First-principles data

Task: estimate the GGA-PBEsol result for intermetallic CoPt2Al2 in Imm2.
Answer: calculated band gap 0.0 eV